First-principles data

Calculations on VFeMnGeN in #69 with r2SCAN meta-GGA (remark: doubtful: it includes the strain energy of another functional's geometry) yield an energy of mixing from Fe2MnGeN and V2MnGeN in the I4/mcm structure of -42.09 meV/atom.